Simulation summary

According to SevenNet-0 (machine-learned potential), monoclinic Ta2Hf5 (space group C2/m) has a volume per atom of 21 Å3/atom.
According to evGW0@PBEsol, monoclinic BaPd2S4 (space group P21/m) (biaxially strained by +1.6% in the (001) plane) has a calculated band-gap energy of 1.7 eV.
According to HSE06+D3(BJ), AsS2 (space group C2/m) has a calculated band-gap energy of 1.4 eV.
According to PBEsol, monoclinic Mn2Co2Ni5 (space group C2/m) has a ΔE_f of 0.0 eV atom⁻¹.
According to TASK, In3Ga4AlP8 (space group Pm) has an optical absorption threshold at 10 per micron of 3.335 eV, a power reflection coefficient at 589 nm of 25.34 %, a 589 nm refractive index of 3.027, a k (589 nm) of 0.015, a 193 nm refractive index of 2.099 and a k (193 nm) of 2.796.
At the LDA level, tetragonal Li5PSe (space group P4/mmm) shows a conduction-band effective mass of 0.48 m0.
At the PBEsol level, tetragonal InSnBi (space group I4mm) shows an average DOS within approximately ±0.2 eV of the Fermi level of 0.541 states/eV per atom and an average v_F of 10.19 10⁵ m/s.
According to optB86b-vdW, TiSi3O8 (space group P2/m) (+1.5% biaxial strain in the (001) plane, other dimensions held) has a harmonic average of the effective mass of holes over crystal directions of 1.569 m0.